{"formula": "Co-decorated Σ5 (210)[001] symmetric tilt GB in face-centred cubic Cu", "case": "substituted for Cu, areal solute concentration 3.5 atoms/nm²", "xc": "LDA + Landauer transport", "remark": "the same calculation in r2SCAN missed its lab check on pure metals' clean boundaries; the solute hardly binds there; the solute's site lies off the boundary plane; the functionals differ widely on the added resistance; what a magnetic solute adds depends strongly on the functional", "ΔRA relative to the clean boundary [fΩ m²]": 0.245, "specific resistance [fΩ m²]": 0.383, "average electron reflection coefficient [%]": 30.7, "ballistic Landauer conductance per unit area [×10¹⁵ S/m²]": 0.8036}
{"formula": "N-doped Σ7 (321)[-111] symmetric tilt grain boundary of bcc Mo", "case": "interstitial impurity, 1.08 impurity atoms per nm²", "xc": "r2SCAN + Landauer transport", "remark": "this method missed its lab check on pure metals' clean boundaries; may not be converged", "ΔRA relative to the clean boundary [fΩ m²]": 0.020, "specific resistance [fΩ m²]": 0.787, "average electron reflection coefficient [%]": 48.4, "ballistic Landauer conductance per unit area [×10¹⁵ S/m²]": 0.6152}